formula, space group, functional, absorption of a small sphere in water (400 to 700 nm) [μm²/μm³], absorption of a small sphere in water (700 to 1350 nm) [μm²/μm³]
tetragonal Zr₃Pd₁₂Ag, P4/mmm, DFT-r2SCAN, 9.4, 3.2
SrCu2In5, Immm, DFT-r2SCAN, 12, 2.9